Simulation summary

[DFT (r2SCAN)] yttrium ruthenium fluoride YRuF₆ [R3̄, No. 148]: electric field gradient Vzz at Y = -1.12 ×10²¹ V/m², EFG asymmetry parameter η at the Y site = 0.00, electric field gradient Vzz at Ru = 20.7 ×10²¹ V/m², EFG asymmetry parameter η at the Ru site = 0.00, unsigned quadrupole coupling constant (QCC) of Ru = 231 MHz, highest NQR transition frequency for Ru = 69.2 MHz
[DFT (r2SCAN)] palladium aluminum silicide Pd₄Al₃Si [R3, No. 146]: electric field gradient Vzz at Al = -1.49 ×10²¹ V/m², EFG asymmetry parameter η at the Al site = 0.34, unsigned quadrupole coupling constant (QCC) of Al = 5.27 MHz, highest NQR transition frequency for Al = 1.55 MHz, electric field gradient Vzz at Si = -2.48 ×10²¹ V/m², EFG asymmetry parameter η at the Si site = 0.00
[DFT (r2SCAN)] Sr2MgRh4Sb3 [P-4m2]: electric field gradient Vzz at Sr = 1.91 ×10²¹ V/m², EFG asymmetry parameter η at the Sr site = 0.33, unsigned quadrupole coupling constant (QCC) of Sr = 14.1 MHz, highest NQR transition frequency for Sr = 2.32 MHz, electric field gradient Vzz at Mg = 0.55 ×10²¹ V/m², EFG asymmetry parameter η at the Mg site = 0.00
[DFT (r2SCAN)] Y₄SbS₂ [Cmcm, No. 63]: electric field gradient Vzz at Sb = -14.1 ×10²¹ V/m², EFG asymmetry parameter η at the Sb site = 0.78, unsigned quadrupole coupling constant (QCC) of Sb = 185 MHz, highest NQR transition frequency for Sb = 50.8 MHz, electric field gradient Vzz at S = -1.60 ×10²¹ V/m², EFG asymmetry parameter η at the S site = 0.86
[DFT (r2SCAN)] scandium copper phosphide ScCuP₂ [Fmm2, No. 42]: electric field gradient Vzz at Sc = 1.77 ×10²¹ V/m², EFG asymmetry parameter η at the Sc site = 0.09, unsigned quadrupole coupling constant (QCC) of Sc = 9.42 MHz, highest NQR transition frequency for Sc = 2.02 MHz, electric field gradient Vzz at Cu = 0.93 ×10²¹ V/m², EFG asymmetry parameter η at the Cu site = 0.07
[r2SCAN+rVV10] (NH₃OH)Cl [P2₁/c, No. 14]: electric field gradient Vzz at N = 8.49 ×10²¹ V/m², EFG asymmetry parameter η at the N site = 0.06, unsigned quadrupole coupling constant (QCC) of N = 4.20 MHz, highest NQR transition frequency for N = 3.21 MHz, electric field gradient Vzz at Cl = -1.71 ×10²¹ V/m², EFG asymmetry parameter η at the Cl site = 0.97
[DFT (r2SCAN)] intermetallic Hf₄Co₃Al₁₆ [P4/mmm, No. 123]: electric field gradient Vzz at Hf = 8.25 ×10²¹ V/m², EFG asymmetry parameter η at the Hf site = 0.12, unsigned quadrupole coupling constant (QCC) of Hf = 672 MHz, highest NQR transition frequency for Hf = 144 MHz
[DFT (r2SCAN)] magnesium aluminum silicide MgAlSi [Pnma, No. 62]: electric field gradient Vzz at Mg = -0.49 ×10²¹ V/m², EFG asymmetry parameter η at the Mg site = 0.55, unsigned quadrupole coupling constant (QCC) of Mg = 2.37 MHz, highest NQR transition frequency for Mg = 0.675 MHz, electric field gradient Vzz at Al = 0.36 ×10²¹ V/m², EFG asymmetry parameter η at the Al site = 0.38
[DFT (r2SCAN)] magnesium iridium phosphide MgIrP [Pnma, No. 62]: electric field gradient Vzz at Mg = -0.50 ×10²¹ V/m², EFG asymmetry parameter η at the Mg site = 0.34, unsigned quadrupole coupling constant (QCC) of Mg = 2.42 MHz, highest NQR transition frequency for Mg = 0.711 MHz, electric field gradient Vzz at P = 2.69 ×10²¹ V/m², EFG asymmetry parameter η at the P site = 0.91
[DFT (r2SCAN)] barium gold hydride BaAuH₂ [P2₁/c, No. 14]: electric field gradient Vzz at Ba = -4.28 ×10²¹ V/m², EFG asymmetry parameter η at the Ba site = 0.82, unsigned quadrupole coupling constant (QCC) of Ba = 24.4 MHz, highest NQR transition frequency for Ba = 13.5 MHz
[DFT (r2SCAN)] Ac₅As₂O₁₀Cl [C2/m, No. 12]: electric field gradient Vzz at As = -25.5 ×10²¹ V/m², EFG asymmetry parameter η at the As site = 0.15, unsigned quadrupole coupling constant (QCC) of As = 192 MHz, highest NQR transition frequency for As = 96.3 MHz, electric field gradient Vzz at Cl = -3.30 ×10²¹ V/m², EFG asymmetry parameter η at the Cl site = 0.77
[DFT (r2SCAN)] intermetallic Ca₈Ir₂Ga [C2/m, No. 12]: electric field gradient Vzz at Ga = -0.99 ×10²¹ V/m², EFG asymmetry parameter η at the Ga site = 0.11, unsigned quadrupole coupling constant (QCC) of Ga = 4.09 MHz, highest NQR transition frequency for Ga = 2.05 MHz
[DFT (r2SCAN)] Rb2AgBrF8 [Immm]: electric field gradient Vzz at Br = -159 ×10²¹ V/m², EFG asymmetry parameter η at the Br site = 0.01, unsigned quadrupole coupling constant (QCC) of Br = 1187 MHz, highest NQR transition frequency for Br = 594 MHz
[r2SCAN+U] NaNpO2(OH)2 [P212121]: electric field gradient Vzz at Na = 1.56 ×10²¹ V/m², EFG asymmetry parameter η at the Na site = 0.50, unsigned quadrupole coupling constant (QCC) of Na = 3.92 MHz, highest NQR transition frequency for Na = 2.04 MHz
[DFT (r2SCAN)] Ca₂Al₂SiO₇ [P2₁, No. 4]: electric field gradient Vzz at Si = -2.80 ×10²¹ V/m², EFG asymmetry parameter η at the Si site = 0.16
[DFT (r2SCAN)] intermetallic Hf₂Ni₉Cu [P4/mmm, No. 123]: electric field gradient Vzz at Cu = 0.27 ×10²¹ V/m², EFG asymmetry parameter η at the Cu site = 0.00, unsigned quadrupole coupling constant (QCC) of Cu = 1.44 MHz, highest NQR transition frequency for Cu = 0.719 MHz
[DFT (r2SCAN)] intermetallic CaNiSn [Pnma, No. 62]: electric field gradient Vzz at Ca = 1.10 ×10²¹ V/m², EFG asymmetry parameter η at the Ca site = 0.52, unsigned quadrupole coupling constant (QCC) of Ca = 1.08 MHz, highest NQR transition frequency for Ca = 0.225 MHz, electric field gradient Vzz at Ni = 2.52 ×10²¹ V/m², EFG asymmetry parameter η at the Ni site = 0.61
[DFT (r2SCAN)] La2Ag6In [P-3m1]: electric field gradient Vzz at In = 6.14 ×10²¹ V/m², EFG asymmetry parameter η at the In site = 0.00, unsigned quadrupole coupling constant (QCC) of In = 115 MHz, highest NQR transition frequency for In = 19.1 MHz
[DFT (r2SCAN)] Ti₂MnNiIr₂Ga₂ [P4̄m2, No. 115]: electric field gradient Vzz at Ga = -2.54 ×10²¹ V/m², EFG asymmetry parameter η at the Ga site = 0.94, unsigned quadrupole coupling constant (QCC) of Ga = 10.5 MHz, highest NQR transition frequency for Ga = 5.97 MHz
[DFT (r2SCAN)] barium aluminum tin fluoride Ba₂AlSn₂F₁₁ [P3₂, No. 145]: electric field gradient Vzz at Al = 0.77 ×10²¹ V/m², EFG asymmetry parameter η at the Al site = 0.73, unsigned quadrupole coupling constant (QCC) of Al = 2.73 MHz, highest NQR transition frequency for Al = 0.754 MHz
[DFT (r2SCAN)] intermetallic Hf₃Zr₃FeSn₂ [P6̄2m, No. 189]: electric field gradient Vzz at Hf = 17.0 ×10²¹ V/m², EFG asymmetry parameter η at the Hf site = 0.52, unsigned quadrupole coupling constant (QCC) of Hf = 1387 MHz, highest NQR transition frequency for Hf = 289 MHz, electric field gradient Vzz at Zr = -4.67 ×10²¹ V/m², EFG asymmetry parameter η at the Zr site = 0.08
[DFT (r2SCAN)] V2Ni9Al [P4/mmm]: electric field gradient Vzz at V = 1.25 ×10²¹ V/m², EFG asymmetry parameter η at the V site = 0.00, unsigned quadrupole coupling constant (QCC) of V = 1.57 MHz, highest NQR transition frequency for V = 0.337 MHz, electric field gradient Vzz at Al = 0.06 ×10²¹ V/m², EFG asymmetry parameter η at the Al site = 0.00
[r2SCAN+U] RaCuAmO₂(BO₃) [P4bm, No. 100]: electric field gradient Vzz at Ra = 18.1 ×10²¹ V/m², EFG asymmetry parameter η at the Ra site = 0.01, electric field gradient Vzz at Cu = -7.59 ×10²¹ V/m², EFG asymmetry parameter η at the Cu site = 0.05, unsigned quadrupole coupling constant (QCC) of Cu = 40.4 MHz, highest NQR transition frequency for Cu = 20.2 MHz
[r2SCAN+rVV10] BaAu2InS4 [I222]: electric field gradient Vzz at Ba = 1.97 ×10²¹ V/m², EFG asymmetry parameter η at the Ba site = 0.60, unsigned quadrupole coupling constant (QCC) of Ba = 11.3 MHz, highest NQR transition frequency for Ba = 5.96 MHz, electric field gradient Vzz at In = -0.61 ×10²¹ V/m², EFG asymmetry parameter η at the In site = 0.02